monoclinic GaAl₄B₃As₈ (No. 8) was studied in DFT-LDA, where its direction-averaged hole mass mh (harmonic mean) equals 0.201 mₑ.
Within DFT (PBEsol), monoclinic ZrGe₂Si₃N₈ (No. 6) (remark: doubtful) is found to have a direction-averaged hole mass mh (harmonic mean) of 1.389 mₑ.